DFT results

According to RPBE//rev-vdW-DF2, the reaction Mo(N(CH3)2)4* → Mo(CH3NCH2)(N(CH3)2)3* + H* on Mo(110) precovered with 9.1 C per nm² (1.75 nm² cell) (remark: the surface itself rearranges; the layer rearranges into a lower form than its reference; the layer has a lower arrangement that the search missed; counts from the reactant's rearranged layer; may include a further rebuilding of the surface) has a reverse activation barrier from the separately adsorbed products of 2.08 eV.